{"compound": "Ti2MoAl8Ni", "space_group": "P3m1, #156", "method": "DFT (r2SCAN)", "density [g/cm³]": 4.323, "mean distance to the nearest neighbour [Å]": 2.548, "lattice constant a [Å]": 5.134, "lattice constant c [Å]": 7.846, "mean distance from Ti to its 16 nearest neighbours [Å]": 2.943}
{"compound": "TaRuCu2Pt2", "space_group": "Imm2", "method": "DFT (PBEsol)", "density [g/cm³]": 15.62, "mean distance to the nearest neighbour [Å]": 2.526, "lattice constant a [Å]": 4.665, "lattice constant b [Å]": 5.232, "lattice constant c [Å]": 6.964, "mean distance from Cu to its 6 nearest neighbours [Å]": 2.424}